Computed values

Ac2 O7 Pb2 (Fd-3m)
functional: DFT-r2SCAN
average Pb Bader charge: 2.12 e
average Ac Bader charge: 2.30 e
average O Bader charge: -1.26 e

F8 Fe1 H2 Na2 (C2/m)
functional: r2SCAN+U
average Na Bader charge: 0.92 e
average Fe Bader charge: 2.25 e
average H Bader charge: 0.75 e
average F Bader charge: -0.70 e

Mn1 Pd8 Sn2 (Immm)
functional: DFT-r2SCAN
average Mn Bader charge: 0.95 e
average Pd Bader charge: -0.33 e
average Sn Bader charge: 0.84 e

YZrPSe (R3m)
functional: DFT-r2SCAN
average Y Bader charge: 1.64 e
average Zr Bader charge: 1.73 e
average P Bader charge: -2.00 e
average Se Bader charge: -1.37 e

Co1 Nd1 Si3 (I4mm)
functional: DFT-r2SCAN
average Nd Bader charge: 1.53 e
average Co Bader charge: -0.94 e
average Si Bader charge: -0.20 e

CsHgBr2F (P21/m)
functional: r2SCAN+rVV10
average Cs Bader charge: 0.88 e
average Hg Bader charge: 0.88 e
average Br Bader charge: -0.51 e
average F Bader charge: -0.74 e

C10H8BrN3O2 (P-1)
functional: r2SCAN+rVV10
average C Bader charge: 0.26 e
average H Bader charge: 0.07 e
average O Bader charge: -0.51 e
average N Bader charge: -0.76 e
average Br Bader charge: 0.13 e

Hf2 Pd3 Ti1 (Cmmm)
functional: DFT-r2SCAN
average Hf Bader charge: 1.65 e
average Ti Bader charge: 1.16 e
average Pd Bader charge: -1.48 e